formula & space group & case & theory & remark & result \\
\hline
hydroxylated m-HfO₂(001) (7.6 bridging OH nm⁻²) & - & reaction O-H* + O-Ta(NtBu)(NEt2)2* → (O)2Ta(NtBu)(NEt2)* + HNEt2 (later ligand exchange; following O-H* + Ta(NtBu)(NEt2)3 → O-Ta(NtBu)(NEt2)2* + HNEt2; the grafted Ta is bonded to two O and one OH of the surface), periodic cell with a 1.06 nm² cross section & r²SCAN+rVV10 & not checked against measurements & reaction energy (to the separated products) 1.74 eV; reaction energy (to the separated products, at the best site found) 1.03 eV; reaction energy (to the adsorbed products, before desorption) 0.02 eV; desorption energy of the gaseous product 1.73 eV \\
reaction H₂O₂ + Si(OH)₃(PH₂) → H₂O + Si(OH)₃(OPH₂) in aqueous solution & - & un-ionized molecules at 1 M in pure water, without explicit solvation & LC-ωPBE-D3(BJ)/SMD//B3LYP-D4 & checked against only a few measurements & Gibbs energy of reaction at 25 °C -397.1 kJ/mol \\
rutile SnO2 & P42/mnm & Al on Sn's site next to N on O's site, charge +4, C1 symmetry, local vibrational mode: the 6th highest of 6 found about its light atoms, in a phonon gap & r2SCAN meta-GGA & the defect has a further local mode, which wasn't calculated & share of the mode's kinetic energy (on an O 1.72 Å from the defect's Al) 0.17; share of the mode's kinetic energy (on the defect's N) 0.16; share of the mode's kinetic energy (on an O 1.85 Å from the defect's Al) 0.14; share of the mode's kinetic energy (on an O 1.77 Å from the defect's Al) 0.13; share of the mode's kinetic energy (on an O 1.27 Å from the defect's N) 0.12; share of the mode's kinetic energy (on an O 1.26 Å from the defect's N) 0.06 \\
ordered Mg₀.₁₂₅Zn₀.₈₇₅Se & F4̄3m, #216 & As_{Mg}, atomically ordered alloy & r²SCAN with HSE06 band edges & the host's gap may be too narrow & transition level above valence band (+1/0) 1.86 eV; transition level below conduction band (+1/0) 0.64 eV; transition level above valence band (0/-1) 2.25 eV; transition level below conduction band (0/-1) 0.25 eV \\